Computed values

- carbon [No. 227], As_C-Be_C pair, charge 0, spin 1/2, about C3v symmetry, nucleus: Be with 3 C at 1.62 Å and 1 As at 1.89 Å, part of the defect, 1.89 Å from the atom with the most spin: HSE isotropic ⁹Be hyperfine coupling a -52.4 MHz, axial ⁹Be hyperfine coupling b (A∥ = a + 2b) -1.47 MHz, quadrupole coupling eQVzz/h of ⁹Be 2.20 MHz, field-gradient asymmetry η 0.00, net spin on the atom (in its Voronoi cell) 0.127 electrons, net s spin on the atom (in its PAW sphere) 0.033 electrons
- 4H-silicon carbide, Be_Si-Mg_Si pair, 4H polytype, charge -1, spin 1/2, on the hexagonal site of Si and the hexagonal site of Si, about C1 symmetry, nucleus: Be with 3 C at 1.78 to 1.82 Å, part of the defect, 3.61 Å from the atom with the most spin: DD-PBE0 on HSE06 geometries (remark: may be spin-contaminated) isotropic ⁹Be hyperfine coupling a 0.00 MHz, axial ⁹Be hyperfine coupling b (A∥ = a + 2b) 0.52 MHz, quadrupole coupling eQVzz/h of ⁹Be 1.38 MHz, net spin on the atom (in its Voronoi cell) -0.015 electrons